According to HSE06 on r²SCAN geometries, an In atom (neighbours O at 2.15, 2.17, 2.21, 2.25 and 2.30 Å; H at 1.88 Å; nearest metal In at 3.07 Å; 1.88 Å from the defect) at an O vacancy holding one H (charge +1; as H on metal; the missing O was bonded to 3 In; nearest metals In at 1.9 Å, In at 2.0 Å, In at 2.1 Å, Zn at 3.5 Å and In at 3.5 Å) in amorphous indium-zinc oxide (5:1 In:Zn) (remark: such values missed their lab check, which had only other elements; a learned potential made the glass) has a quadrupole coupling C_Q of ¹¹⁵In of -142 MHz and a field-gradient asymmetry η of 0.35.
According to LAK on r²SCAN geometries, an In atom (bonded to 5 O; to 6 O without the defect; 3.35 Å from the defect) at an O vacancy holding one H (charge -1; as H on metal; the missing O was bonded to 2 In and 1 Ga; nearest metals Ga at 1.5 Å, In at 2.0 Å, In at 2.6 Å, In at 3.2 Å and Ga at 3.2 Å) in amorphous In-Ga oxide (In:Ga = 2:1) (remark: such values missed their lab check, which had only other elements; a learned potential made the glass; it may ionize in a larger cell; metals trap two of the electrons, and in HSE06 such forms are almost never as stable as charge +1) has a quadrupole coupling C_Q of ¹¹⁵In of 351 MHz.
According to LAK on r²SCAN geometries, an In atom (bonded to 5 O; 3.43 Å from the defect) at interstitial H (charge -1; as H on metal; nearest metals In at 1.9 Å, In at 2.7 Å, In at 2.9 Å, In at 3.1 Å and In at 3.2 Å) in amorphous In2O3 (remark: such values missed their lab check, which had only other elements; a learned potential made the glass; usually not the lowest form at this charge) has a quadrupole coupling C_Q of ¹¹⁵In of -155 MHz.
At the HSE06 on r²SCAN geometries level, an In atom (bonded to 5 O; 3.92 Å from the defect) at an O vacancy holding one H (charge +1; as H on metal; the missing O was bonded to 2 In and 2 Zn; nearest metals Zn at 2.2 Å, Zn at 2.3 Å, In at 2.3 Å, In at 2.6 Å and In at 3.0 Å) in amorphous indium-zinc oxide (2:1 In:Zn) (remark: such values missed their lab check, which had only other elements; a learned potential made the glass) shows a quadrupole coupling C_Q of ¹¹⁵In of -281 MHz.
According to LAK on r²SCAN geometries, an In atom (bonded to 6 O at 2.11 to 2.25 Å) in amorphous indium-gallium oxide (3:1 In:Ga) (quenched structure 6, no defects) (remark: such values missed their lab check, which had only other elements; a learned potential made the glass) has a quadrupole coupling C_Q of ¹¹⁵In of 146 MHz.
At the HSE06 on r²SCAN geometries level, an In atom (bonded to 6 O; 2.90 Å from the defect) at interstitial H (charge +1; as a hydroxyl; nearest metals In at 2.7 Å, In at 2.7 Å, In at 2.9 Å, Zn at 3.1 Å and In at 3.1 Å) in amorphous In-Ga-Zn oxide (In:Ga:Zn = 10:1:1) (remark: such values missed their lab check, which had only other elements; a learned potential made the glass; the sign means little, as η is near 1) shows a quadrupole coupling C_Q of ¹¹⁵In of 188 MHz.